{"compound": "Zn4BeMgS6", "space_group": "Cm, No. 8", "system": "uniaxial strain ε = +1% along [100]", "method": "PBEsol", "mean electron effective mass [m_e]": 0.22}
{"compound": "C7H5P", "space_group": "Pc, No. 7", "system": "constrained to the C7H5As lattice", "method": "r²SCAN+rVV10", "mean electron effective mass [m_e]": 2.23}